Simulation summary

[r²SCAN] NaZn2O(BO3) in P2_1/c: modulus of rigidity = 33 GPa, Young's modulus of elasticity = 87 GPa
[r²SCAN with spin-orbit coupling] RuGa3 in P4_2/mnm, temperature: 300, doping: 20: transport effective mass of electrons for n = 10²⁰ cm⁻³ at room temperature = 1.01 m_0, doping-optimized n-type power factor at room temperature for a 10 fs scattering time = 13.6 μW/(cm K²), (S²σ)_max for electron doping along the highest-PF axis (CRTA, τ = 10 fs, T = 300 K) = 13.9 μW/(cm K²), p-type conductivity mass at room temperature and a doping level of 10²⁰ cm⁻³ = 0.41 m_0, maximum p-type power factor at room temperature (τ = 10 fs) = 9.7 μW/(cm K²), maximum p-type power factor along the best axis at room temperature (τ = 10 fs) = 13.2 μW/(cm K²)
[r²SCAN] Y2Rh3Ga in R-3m: density ρ = 8.68 g/cm3, formation energy with respect to competing phases = -10 meV atom⁻¹, cohesive energy of the solid = 5.47 eV/atom, DOS(EF) = 0.45 per eV per atom
[r²SCAN+rVV10] RbTbSe2 in R-3m (remark: 4f levels left out): calculated band gap = 2.21 eV
[r²SCAN] ZrTiCu in I4mm: calculated band gap = 0.00 eV
[G0W0 with spin-orbit coupling] R-niobium(V) oxide: calculated band gap = 4.09 eV; vs lab value: Nb2O5 (amorphous): band gap 3.4 eV
[HSE] ternary skutterudite Ge3Ir2S3 in R-3: calculated band gap = 1.58 eV
[r²SCAN+rVV10] Co8Pt in I4/mmm, (301) surface: work function = 5.12 eV
[r²SCAN] L12 zirconium trialuminide: crystal elongation from the Wulff construction = 1, particle flatness (Wulff model) = 1, area fraction of the dominant facet family in the Wulff shape = 94 %, weighted surface energy γ̄ (Wulff shape) = 1.126 J/m2, E_f of a 5 nm nanoparticle = -0.337 eV/atom, sphericity of the equilibrium crystal shape = 0.87
[r²SCAN+U] Ni34Mn3O40 in I4/mmm: compression modulus = 195 GPa
[r²SCAN] Sc4Ti3O12 in R-3, (0001) surface: energy change upon H2O adsorption on a metal or metalloid ion = -0.79 eV, energy change upon CO adsorption on a metal or metalloid ion = -0.33 eV, CO adsorption energy minus H2O adsorption energy on a metal/metalloid cation = 0.46 eV
[r²SCAN+rVV10] Ga3AsTe2Se in Cm, neutral Se vacancy: total magnetic moment difference (cell with one vacancy minus perfect cell) = 0.20 μB
[r²SCAN] CaAg7Cd4Ge4S16 in P1: V/N = 23.6 Å^3/atom
[r²SCAN] SrRh2Si9 in C2/c: calculated band gap = 0.24 eV
[r²SCAN] Y4Ni4Ga in C2/m: density ρ = 6.34 g/cm3, formation energy with respect to competing phases = 13 meV atom⁻¹, cohesive energy of the solid = 4.68 eV/atom, DOS(EF) = 0.72 per eV per atom
[r²SCAN+rVV10] Pb15NiS48 in P1, (101) surface, without spin polarization: surface energy per unit area = 0.25 J/m2